Simulation summary

crystal	symmetry	method	result
ScZr₂Ni₄Ge₄	Immm, No. 71	r2SCAN	average interband ε₂ between 800 and 2500 nm 25
Rb₂BaMgCl₆	P2₁/c, No. 14	HSE06	calculated smallest valence-to-conduction band separation at the same k-point 6.71 eV; calculated SOC-corrected band gap 6.62 eV
Y2CoPt3Si4	P-4m2	r2SCAN	G 63.5 GPa; Young's modulus E 168 GPa; Poisson coefficient 0.32; crystal density 9.32 g/cm^3; bulk modulus (K) 159 GPa; universal anisotropy factor AU 0.24
AcCrPuO₆	P-31c, No. 163	r2SCAN+U	μ_0M_s 0.44 T
Mn₂OF₃	Cmcm, No. 63	HSE06	calculated band gap Eg 1.51 eV
Ca₂RhCu₂	Immm, No. 71	r2SCAN	DOS at EF 0.43 per eV per atom
Sc5MgIr6	Immm	r2SCAN	principal component of the electric field gradient at the magnesium site 0.03 ×10²¹ V/m²
CuAu₃Ga₂	Pmmn, No. 59	r2SCAN	real dielectric function ε1(633 nm) -18; dielectric loss factor ε″ at 633 nm wavelength 19